Computed values

Task: estimate the r2SCAN+rVV10 result for wurtzite GaN with Er on 25% of the cation sites (stress-free, one quasi-random Ga36Er12N48 cell, single domain) (remark: this method missed its lab check).
Answer: piezoelectric charge constant d33 10.5 pm/V, piezoelectric charge constant d31 -4.6 pm/V, piezoelectric charge constant d15 -4.5 pm/V and effective d33,f of a film clamped by its substrate, along c 6.22 pm/V

Q: What does HSE06 give for w-GaN:La with La at 16.7% of cation sites (stress-free, one quasi-random Ga40La8N48 cell, single domain) (remark: the same calculation in r2SCAN+rVV10 missed its lab check)?
A: The piezoelectric charge constant d33 is 4.9 pm/V, the piezoelectric charge constant d31 is -2.6 pm/V, the piezoelectric charge constant d15 is -6.0 pm/V and the effective d33,f of a film clamped by its substrate, along c is 3.11 pm/V.

Q: What does GGA-PBEsol give for wurtzite-type GaN with calcium substituted on 16.7% and tantalum on 8.33% of the cation sites (stress-free, one quasi-random Ga36Ca8Ta4N48 cell, single domain) (remark: the same calculation in r2SCAN+rVV10 missed its lab check)?
A: The piezoelectric charge constant d33 is 7.1 pm/V, the piezoelectric charge constant d31 is -3.2 pm/V, the piezoelectric charge constant d15 is -4.8 pm/V and the effective d33,f of a film clamped by its substrate, along c is 4.40 pm/V.

Task: estimate the HSE06 result for wurtzite-type AlN with calcium substituted on 8.33% and titanium on 8.33% of the cation sites (stress-free, one quasi-random Al40Ca4Ti4N48 cell, single domain) (remark: the same calculation in r2SCAN+rVV10 missed its lab check).
Answer: piezoelectric charge constant d33 8.1 pm/V, piezoelectric charge constant d31 -3.1 pm/V, piezoelectric charge constant d15 -3.0 pm/V and effective d33,f of a film clamped by its substrate, along c 5.65 pm/V

Q: What does HSE06 give for polar orthorhombic (Pca21) HfO2 with Gd on 3.12% of the cation sites and Nb on 3.12% of the cation sites (stress-free, one quasi-random Hf30GdNbO64 cell, single domain, axis 1 the long one and 3 along the polarization as counted from fluorite) (remark: not checked against measurements)?
A: The piezoelectric charge constant d33 is -1.7 pm/V, the piezoelectric charge constant d31 is -4.8 pm/V, the piezoelectric charge constant d32 is -1.5 pm/V, the piezoelectric charge constant d15 is -3.8 pm/V, the piezoelectric charge constant d24 is 6.0 pm/V and the effective d33,f of a film clamped by its substrate, along c is -3.35 pm/V.

Q: What does r²SCAN give for ZrO<sub>2</sub>:Sn (polar orthorhombic, Pca2_1) with Sn on 3.12% of cation sites and 1.56% of O sites vacant, the vacancies uncompensated (stress-free, one quasi-random Zr31SnO63 cell, single domain, axis 1 the long one and 3 along the polarization as counted from fluorite) (remark: not checked against measurements)?
A: The piezoelectric charge constant d33 is -1.2 pm/V, the piezoelectric charge constant d31 is -4.2 pm/V, the piezoelectric charge constant d32 is -3.7 pm/V, the piezoelectric charge constant d15 is -4.4 pm/V, the piezoelectric charge constant d24 is 9.1 pm/V and the effective d33,f of a film clamped by its substrate, along c is -3.53 pm/V.

Q: What does r²SCAN give for wurtzite Al0.75Sc0.25N with Ca on 6.25% of the cation sites and compensating vacancies on 2.08% of the N sites (stress-free, one quasi-random Al33Sc12Ca3N47 cell, single domain) (remark: the same calculation in r2SCAN+rVV10 missed its lab check)?
A: The piezoelectric charge constant d33 is 22.1 pm/V, the piezoelectric charge constant d31 is -6.9 pm/V, the piezoelectric charge constant d15 is -3.3 pm/V and the effective d33,f of a film clamped by its substrate, along c is 14.47 pm/V.

Task: estimate the LDA result for wurtzite GaN with Ca on 12.5% of the cation sites and Ti on 12.5% of the cation sites (stress-free, one quasi-random Ga36Ca6Ti6N48 cell, single domain) (remark: the same calculation in r2SCAN+rVV10 missed its lab check).
Answer: piezoelectric charge constant d33 6.8 pm/V, piezoelectric charge constant d31 -2.8 pm/V, piezoelectric charge constant d15 -4.0 pm/V and effective d33,f of a film clamped by its substrate, along c 4.47 pm/V

Task: estimate the LDA result for wurtzite AlN with Sr on 4.17% of the cation sites and Si on 4.17% of the cation sites (stress-free, one quasi-random Al44Sr2Si2N48 cell, single domain) (remark: the same calculation in r2SCAN+rVV10 missed its lab check).
Answer: piezoelectric charge constant d33 6.3 pm/V, piezoelectric charge constant d31 -2.6 pm/V, piezoelectric charge constant d15 -4.0 pm/V and effective d33,f of a film clamped by its substrate, along c 4.65 pm/V

Q: What does r2SCAN+rVV10 give for polar orthorhombic (Pca21) HfO2 with Ce on 12.5% of the cation sites, with the dopants clustered on neighbouring sites (stress-free, Hf28Ce4O64 cell, single domain, axis 1 the long one and 3 along the polarization as counted from fluorite) (remark: not checked against measurements)?
A: The piezoelectric charge constant d33 is -2.6 pm/V, the piezoelectric charge constant d31 is -2.4 pm/V, the piezoelectric charge constant d32 is -1.8 pm/V, the piezoelectric charge constant d15 is -1.9 pm/V, the piezoelectric charge constant d24 is 6.8 pm/V and the effective d33,f of a film clamped by its substrate, along c is -4.02 pm/V.

Task: estimate the HSE06 result for polar orthorhombic ZrO<sub>2</sub> (space group 29) with cation-site Nd at 6.25% and compensating O vacancies on 1.56% of the O sublattice (stress-free, one quasi-random Zr30Nd2O63 cell, single domain, axis 1 the long one and 3 along the polarization as counted from fluorite) (remark: not checked against measurements).
Answer: piezoelectric charge constant d33 -1.8 pm/V, piezoelectric charge constant d31 -4.2 pm/V, piezoelectric charge constant d32 -2.8 pm/V, piezoelectric charge constant d15 -5.0 pm/V, piezoelectric charge constant d24 7.3 pm/V and effective d33,f of a film clamped by its substrate, along c -3.82 pm/V

Task: estimate the GGA-PBEsol result for w-Al<sub>0.83</sub>Sc<sub>0.17</sub>N:Ga with Ga at 8.33% of cation sites (stress-free, one quasi-random Al36Sc8Ga4N48 cell, single domain) (remark: the same calculation in r2SCAN+rVV10 missed its lab check).
Answer: piezoelectric charge constant d33 11.2 pm/V, piezoelectric charge constant d31 -4.4 pm/V, piezoelectric charge constant d15 -3.2 pm/V and effective d33,f of a film clamped by its substrate, along c 7.23 pm/V